{"compound": "N2 adsorbed on Ir(111) already carrying 7.8 CO adsorbates per square nanometre", "system": "1.03 nm² cell", "method": "RPBE//rev-vdW-DF2", "remark": "the same calculation in rev-vdW-DF2 missed its lab check on clean surfaces", "adsorption energy (negative if bound) [eV]": 0.57, "change in adsorption energy from the clean surface (positive if weaker) [eV]": 0.74}
{"compound": "added Ti atom in organosilicate glass (SiCOH), methyl-to-silicon ratio 2:3", "system": "charge +2, Fermi level at mid-gap, mean over cells' lowest sites", "method": "PBEsol on r2SCAN geometries", "remark": "not checked against measurements; the glass is a bond-switching model", "solution energy (against bulk Ti) [eV]": 2.62, "solution energy (against a free Ti atom) [eV]": -3.20}
{"compound": "decomposition of surface-bound RuOF4 to surface-bound RuOF3 and F on Ru(0001) with 15.7 coadsorbed Zn atoms per nm²", "system": "1.02 nm² cell", "method": "optB88-vdW//rev-vdW-DF2", "remark": "the same calculation in rev-vdW-DF2 missed its lab check on clean surfaces' barriers; the barrier may be far too high, as the path may not begin at the reactant's lowest pose", "energy of the transition state relative to the gas-phase reactant [eV]": -2.61}
{"compound": "GaN (gallium nitride)", "system": "Zn dopant on a Ga site adjacent to a Mn dopant on a Ga site, in its lowest form at each charge", "method": "r2SCAN", "remark": "not checked against measurements", "lowest principal value of the elastic dipole (positive if it expands the crystal) (charge -1, Fermi level at the valence band top) [eV]": -0.4, "middle principal value of the elastic dipole (positive if it expands the crystal) (charge -1, Fermi level at the valence band top) [eV]": 4.6, "highest principal value of the elastic dipole (positive if it expands the crystal) (charge -1, Fermi level at the valence band top) [eV]": 5.9}
{"compound": "amorphous In-Zn oxide (In:Zn = 5:1)", "system": "Zn atom (bonded to 4 O at 1.93 to 2.05 Å), defect-free, quenched sample 7", "method": "r2SCAN with semicore states", "remark": "such values missed their lab check; a learned potential made the glass; the sign means little, as η is near 1", "quadrupole coupling C_Q of ⁶⁷Zn [MHz]": 24.4}
{"compound": "an extra Na atom in amorphous Y2O3", "system": "charge +1, mean over cells", "method": "r2SCAN", "remark": "not checked against measurements; a learned potential made the glass; a lower path may be missing", "barrier to migrate 10 Å from its lowest site [eV]": 3.21}
{"compound": "the gas-phase silylation HfF4 + SiHCl3 → Hf(SiCl3)F3 + HF", "method": "ωB97M-V//ωB97X-D3(BJ)", "remark": "not checked against measurements; the saddle lies below the separated products", "activation enthalpy at 298 K (from separated reactants, singlet path) [kJ/mol]": 197.1}
{"compound": "NbP", "space_group": "I41md", "system": "NbAs-type structure, in shear on (001) along [110], other stresses relaxed", "method": "r2SCAN", "stiffness of the softest long-wavelength acoustic wave (at 21% shear strain) [GPa]": 11.0}
{"compound": "hydroxylated monoclinic ZrO2(-111) with terminal OH at 2.3, bridging OH at 2.3 and H2O at 2.3 per nm²", "system": "etch step HF(g) → F (on 1 Zr) + H (on 1 O) (HF splitting its H-F bond, starting over Zr and O), 1.33 nm² cell", "method": "RPBE//r2SCAN+rVV10", "remark": "not checked against measurements", "activation barrier (from the adsorbed state) [eV]": 0.07, "transition-state energy (relative to the separated reactants) [eV]": -0.27, "reverse barrier [eV]": 0.60}
{"compound": "Cu-Al compound Cu3Al", "space_group": "Pmmn, No. 59", "system": "suspended 0.63 nm diameter [100]-oriented nanowire, with the a axis shorter than b, 11 atoms per repeat, as Al3Cu8", "method": "r2SCAN", "remark": "not checked against measurements", "excess energy over the bulk crystal (0 K, surplus atoms referred to Al metal) [eV/atom]": 0.908, "excess energy per nominal surface area (0 K, surplus atoms referred to Al metal) [J/m²]": 1.92}
{"compound": "(111) surface of silicon with every outermost atom terminated by a single hydrogen atom", "system": "etch step (*Si)3Si(OH) + H2O(g) + NH3(g) → (*Si)2Si(OH)2 + *SiH + NH3(g) (H2O breaking the Si-Si back bond, with NH3 as the proton's relay), 1.15 nm² cell", "method": "RPBE//r2SCAN+rVV10", "remark": "r2SCAN+rVV10 missed its lab check on barriers; a higher saddle may lie on the way; the saddle covers only part of the step", "activation barrier (from the adsorbed state) [eV]": 2.69, "transition-state energy (relative to the separated reactants) [eV]": 2.21, "reverse barrier (from the adsorbed products) [eV]": 1.75}
{"compound": "a Si dangling bond (backed by two Si and one O) near the interface of Al2O3 on Si(001)", "system": "0.6 Å into the Si from interface 1, the upper (001) face of Si against Al2O3, total charge 0, reaction: Si-H + NH3 → Si-NH2 + H2", "method": "r2SCAN", "remark": "one path at one site in one model; the bonds that change differ from those named; the products have a lower arrangement; only H's modes are counted, with one too many at the saddle; not checked against measurements", "zero-point correction to the forward barrier (with hydrogen) [eV]": -0.067, "zero-point correction to the forward barrier (with deuterium) [eV]": -0.047, "zero-point correction to the reverse barrier (with hydrogen) [eV]": 0.067, "zero-point correction to the reverse barrier (with deuterium) [eV]": 0.047, "zero-point correction to the reaction energy (with hydrogen) [eV]": -0.134, "zero-point correction to the reaction energy (with deuterium) [eV]": -0.094}